First-principles data

When Ni3Ag3Sn2 (space group #115) is calculated with r2SCAN, the volume is 15.4 Å³/atom.
When ordered TiCoGe0.5Si0.5 (space group #31) is calculated with PBE, the volume is 13.5 Å³/atom.